{"formula": "C", "case": "B substituting for C in a sheet, under +2% of biaxial strain in its plane, 12.5% B", "xc": "GGA-PBEsol", "height between the outermost atoms [Å]": 0.000, "mean distance from the doped site to its 3 nearest neighbours [Å]": 1.489, "change in area per atom [%]": 0.000}
{"formula": "In2Ga4P3As3", "sg": "No. 156", "case": "Sn_In defect (next to 4 As), 1 in 6", "xc": "PET-OMat-S (machine-learned potential)", "substitution energy [eV]": 0.41}
{"formula": "SnSiGe2", "sg": "P-4m2", "xc": "DFT-LDA", "volume [Å³ per atom]": 24.0}
{"formula": "ordered W0.5Mo0.5O3", "sg": "No. 63", "xc": "GGA-PBEsol", "lattice constant a [Å]": 7.536, "lattice constant b [Å]": 7.896, "lattice constant c [Å]": 7.498}
{"formula": "Ba3S2Se", "sg": "No. 187", "case": "La_Ba defect (next to 3 S and 3 Se), 16.7% La", "xc": "r²SCAN", "remark": "doubtful: the moment doesn't fit the electron count, so bands are partly filled on this k-mesh", "net spin moment of the cell [μB]": 0.500, "largest spin moment on one atom [μB]": 0.136}
{"formula": "ordered In0.75Ga0.25As", "sg": "No. 215", "xc": "GGA-PBE", "lattice constant a [Å]": 6.079}
{"formula": "HfWN2(11-20)", "sg": "No. 187", "case": "7.3 Å film", "xc": "GGA-PBEsol", "work function [eV]": 4.25}
{"formula": "orthorhombic NiGe", "sg": "Pnma", "case": "(100) surface, 5.4 Å film", "xc": "DFT-LDA", "surface energy [J/m²]": 2.01}